initially bare Al(111), after adsorbing 1.2 I per nm², reaction HI(g) → I(surface) + 1/2 H2(g), 0.83 nm² cell | rev-vdW-DF2//r2SCAN+rVV10 (remark: r2SCAN+rVV10 missed its lab check) | cumulative average reaction energy up to this coverage, starting from zero: -1.38 eV
substitutional N at the O site in low-density amorphous InGaZnO4 (ρ = 5.53 g/cm³), oxygen site, original nearest neighbors: Zn 1.96 Å, In 2.05 Å, In 2.07 Å | DFT-r2SCAN (remark: a learned potential made the glass; not checked against measurements, and a related check on crystals missed; a single hole may be bound too weakly; one site in one model; includes a lasting rearrangement of the glass; the holes would rather be in the valence band) | transition level ε(+/0) measured down from the CBM: 1.35 eV | transition level ε(+/0) measured from the VBM: -0.11 eV
gas-phase reaction GeH2(OH2) → GeH2 + H2O | CCSD(T)//PBE0-D3(BJ) (remark: not checked against measurements) | bond dissociation energy at 298 K (as an enthalpy): 45.8 kJ mol⁻¹
monoclinic (P21/c) HfO2 with Sc on 3.12% of the cation sites and F on 1.56% of the anion sites, stress-free, one quasi-random Hf31ScO63F cell | DFT (LDA) | εr^S (static, mean): 17.3 | smallest principal component of the clamped static dielectric tensor: 14.2 | intermediate principal component of the static permittivity tensor (clamped): 17.9 | ε_max^S (static, largest principal value): 19.7
the reaction Si3H8* → SiH3SiH2* + SiH3* on Ru/Si-terminated CsCl-type RuSi(110) | rev-vdW-DF2 (remark: this method missed its lab check; the barrier may be too low, as DFT didn't follow the whole path; it probably has a faster way to split) | Ea,app (from the gas-phase reactant): -2.69 eV
(Ca, Mo) co-doped monoclinic HfO2 (P21/c) with 6.25% Ca and 6.25% Mo on the cation sites, relaxed lattice parameters and positions (zero stress), one Hf28Ca2Mo2O64 SQS, no configurational averaging | r2SCAN+rVV10 (remark: not checked against measurements) | one third of the trace of the optical dielectric tensor: 4.82
isolated neutral Ne–Ga atom pair, sign convention: + for a positive Ga end, state: lowest found | scalar-relativistic r2SCAN | electric dipole moment at an internuclear distance of 2.8 Å: -0.31 D
methyl-functionalized amorphous SiO2 (model of SiOCH) with 2.8 Si-CH3/nm² and 1.4 OH/nm², tricarbonyl(trimethylenemethane)ruthenium adsorbed on a full inhibitor layer of butylphosphonic acid (bound by BuPO3H2 + OH* → PC4H10O3* + H2O; 0.7 per nm²), cell footprint 1.45 nm² | transition-state theory on r2SCAN+rVV10 (remark: not checked against measurements; one patch of a glass that a learned potential made; the slab may have a lower form; with estimated vibrations) | Arrhenius parameter Ea of molecular desorption at 250 °C: 0.49 eV | log10(ν_des / s⁻¹) for desorption of the intact molecule at 250 °C: 17.6 | log10 k_des (k_des in s⁻¹) for desorption of the intact molecule at 150 °C: 11.7 | log10 k_des (k_des in s⁻¹) for desorption of the intact molecule at 250 °C: 12.8
Nb (space group Im-3m), N migration by the interstitial mechanism, path: the lowest for long-range travel | DFT-PBEsol (remark: this method makes the host too soft in shear; an unconfirmed saddle; this method missed its lab check) | diffusion barrier at -1.5% volume change under isotropic (hydrostatic) strain: 1.512 eV | diffusion barrier at +1.5% volume change under isotropic (hydrostatic) strain: 1.439 eV | migration energy at -2% biaxial strain in the (110) plane for the most favorable orientation: 1.480 eV | migration energy at +2% biaxial strain in the (110) plane for the most favorable orientation: 1.531 eV | Em under [100] uniaxial stress at -1% strain (most favourable orientation): 1.469 eV | Em under [100] uniaxial stress at +1% strain (most favourable orientation): 1.520 eV
the transition state of the gas-phase oxidative addition Pt(CH3)2(CO)2 + H2 → PtH2(CH3)2(CO)2, singlet path | ωB97X-D3(BJ) | imaginary frequency magnitude: 651 cm^-1 | sum of Hirshfeld charges on the atoms of the first reactant: -0.02 e
HN(CH3)2(ads) → N(CH3)2(ads) + H(ads) on NiAl(110) with mixed Al/Ni termination | RPBE//rev-vdW-DF2 (remark: not checked against measurements) | reaction energy for separately adsorbed reactants and products: 0.64 eV
Ni-doped Rh(100) (one substitutional dopant, site 3.7 Å below the surface) | BEEF-vdW on rescaled rev-vdW-DF2 geometries (remark: the same calculation in rev-vdW-DF2 missed its lab check on pure metals) | substitution energy relative to bulk Rh and ferromagnetic bulk Ni: 0.23 eV